Computed values

Crystal  Symmetry  Theory  Result  expt.
Bi2AlSe4Br  C2/m  r²SCAN+rVV10  crystallographic density Dx 6.68 g/cm³; energy relative to the most stable decomposition products 22 meV per atom; cohesive energy 3.30 eV/atom  -
rhombohedral bismuth ferrite  R3c  r²SCAN+U  crystallographic density Dx 8.29 g/cm³  density 8.331 g/cm³ (perovskite, from unit-cell volume)